Simulation summary

Formula & System & Functional & Remark & Ru 3d5/2 binding energy shift relative to the substrate peak [eV] \\
\hline
bare RuAl(110) surface & surface Ru atom (bonded to 6 Al and 4 Ru, and to Si of the adsorbate; 0.1 Å above the adsorbate-free surface's top heavy atom; one of 2 alike) beside intact adsorbed SiCl2, θ = 1.00 nm⁻² & PBEsol ΔSCF on r²SCAN+rVV10 geometries & its lab check passed, but had no case like this; at best metastable, as a reacted form is lower & 0.09 \\